| Formula | Space group | Theory | Result |
|---|---|---|---|
| TaCr | P6$_{3}$/mmc | r²SCAN | average QTAIM charge of Ta 0.29 e; average QTAIM charge of Cr -0.29 e |
| Hf$_{3}$PdPt$_{2}$Zn$_{2}$Al | Amm2 | r²SCAN | average QTAIM charge of Hf 1.78 e; average QTAIM charge of Pd -1.88 e; average QTAIM charge of Pt -2.42 e; average QTAIM charge of Zn -0.09 e; average QTAIM charge of Al 1.57 e |
| NdAu2Al2 | P4/nmm | r²SCAN | average QTAIM charge of Nd 1.62 e; average QTAIM charge of Au -2.45 e; average QTAIM charge of Al 1.64 e |
| ScCu$_{6}$Ga$_{6}$ | Immm | r²SCAN | average QTAIM charge of Sc 1.53 e; average QTAIM charge of Cu -0.25 e; average QTAIM charge of Ga -0.01 e |
| SrPd$_{2}$Ge | Pnma | r²SCAN | average QTAIM charge of Sr 1.37 e; average QTAIM charge of Pd -0.62 e; average QTAIM charge of Ge -0.12 e |
| CuC$_{3}$H$_{6}$S$_{3}$I | P$\bar{1}$ | r²SCAN+rVV10 | average QTAIM charge of Cu 0.42 e; average QTAIM charge of C -0.34 e; average QTAIM charge of H 0.08 e; average QTAIM charge of S 0.19 e; average QTAIM charge of I -0.44 e |
| P2Re4Th | Cmmm | r²SCAN | average QTAIM charge of Th 1.84 e; average QTAIM charge of Re -0.01 e; average QTAIM charge of P -0.91 e |
| La2ThTaO6Cl3 | Pm | r²SCAN | average QTAIM charge of La 2.20 e; average QTAIM charge of Th 2.78 e; average QTAIM charge of Ta 2.94 e; average QTAIM charge of O -1.31 e; average QTAIM charge of Cl -0.75 e |
| SrRu$_{4}$Sn$_{6}$ | I$\bar{4}$2m | r²SCAN | average QTAIM charge of Sr 1.36 e; average QTAIM charge of Ru -0.74 e; average QTAIM charge of Sn 0.27 e |
| Ba$_{2}$SbS$_{3}$ | Immm | r²SCAN+rVV10 | average QTAIM charge of Ba 1.48 e; average QTAIM charge of Sb 0.75 e; average QTAIM charge of S -1.24 e |
| Ba$_{2}$UO$_{2}$(PO$_{4}$)$_{2}$ | P$\bar{1}$ | r²SCAN | average QTAIM charge of Ba 1.71 e; average QTAIM charge of U 3.07 e; average QTAIM charge of P 3.86 e; average QTAIM charge of O -1.42 e |
| C$_{30}$H$_{28}$F$_{4}$N$_{12}$O$_{6}$ | P$\bar{1}$ | r²SCAN+rVV10 | average QTAIM charge of C 0.55 e; average QTAIM charge of H 0.19 e; average QTAIM charge of O -1.22 e; average QTAIM charge of N -0.98 e; average QTAIM charge of F -0.69 e |
| C$_{9}$H$_{6}$OS | Pc | r²SCAN+rVV10 | average QTAIM charge of C 0.06 e; average QTAIM charge of H 0.08 e; average QTAIM charge of O -1.20 e; average QTAIM charge of S 0.14 e |
| SrCr$_{5}$S$_{8}$ | Cm | r²SCAN | average QTAIM charge of Sr 1.56 e; average QTAIM charge of Cr 1.37 e; average QTAIM charge of S -1.05 e |
| Sr2La3Co4FeO15 | R3m | r²SCAN+U | average QTAIM charge of Sr 1.63 e; average QTAIM charge of La 2.18 e; average QTAIM charge of Co 1.61 e; average QTAIM charge of Fe 1.95 e; average QTAIM charge of O -1.21 e |
| Ca$_{3}$MnTa$_{3}$N$_{8}$ | R$\bar{3}$m | r²SCAN | average QTAIM charge of Ca 1.43 e; average QTAIM charge of Mn 1.59 e; average QTAIM charge of Ta 2.53 e; average QTAIM charge of N -1.68 e |
| La$_{6}$MgAl$_{5}$ | Cmmm | r²SCAN | average QTAIM charge of La 1.06 e; average QTAIM charge of Mg 0.25 e; average QTAIM charge of Al -1.32 e |
| LiMn$_{3}$(HPO$_{4}$)$_{2}$(PO$_{4}$) | C2/c | r²SCAN+U | average QTAIM charge of Li 0.93 e; average QTAIM charge of Mn 1.61 e; average QTAIM charge of H 0.68 e; average QTAIM charge of P 3.88 e; average QTAIM charge of O -1.56 e |
| Y$_{4}$P$_{2}$SeS | P2/m | r²SCAN | average QTAIM charge of Y 1.80 e; average QTAIM charge of P -2.04 e; average QTAIM charge of Se -1.52 e; average QTAIM charge of S -1.58 e |
| NiPt$_{6}$Al | Fmmm | r²SCAN | average QTAIM charge of Ni 0.38 e; average QTAIM charge of Pt -0.43 e; average QTAIM charge of Al 2.18 e |
| BaSr$_{2}$MgCl$_{8}$ | P2/m | r²SCAN+rVV10 | average QTAIM charge of Ba 1.63 e; average QTAIM charge of Sr 1.64 e; average QTAIM charge of Mg 1.75 e; average QTAIM charge of Cl -0.83 e |
| rock-salt InAs | Fm-3m | r²SCAN | average QTAIM charge of In 0.84 e; average QTAIM charge of As -0.84 e |
| CaLaRh$_{2}$ | Fm$\bar{3}$m | r²SCAN | average QTAIM charge of Ca 1.28 e; average QTAIM charge of La 1.31 e; average QTAIM charge of Rh -1.29 e |
| Sc$_{3}$PdAl$_{3}$Ge$_{2}$ | P$\bar{6}$2m | r²SCAN | average QTAIM charge of Sc 1.50 e; average QTAIM charge of Pd -3.43 e; average QTAIM charge of Al 1.28 e; average QTAIM charge of Ge -2.46 e |